According to DD-RSH-CAM, Ca3Li4Si2N6 in No. 2 has a calculated bandgap of 4.9 eV.
According to r2SCAN meta-GGA, the (10-17) NdNaS2 surface in No. 166 has a surface energy of 0.5 J/m^2.
At the r2SCAN meta-GGA level, BaO2 in No. 194 shows a density ρ of 4.74 g/cm3, an energy relative to competing phases of 65 meV/atom and a cohesive energy of 4.57 eV per atom. When BaO2 (tetragonal, I4/mmm) is measured, the density is 5.43 g/cm³.
According to r²SCAN+U, with Eu²⁺ and U = 5 eV, AuPd2Eu in No. 123 has an energy position of the first unoccupied 4f state from r²SCAN+U of 9.3 eV and a position of the highest occupied 4f level (r2SCAN+U) of -0.7 eV.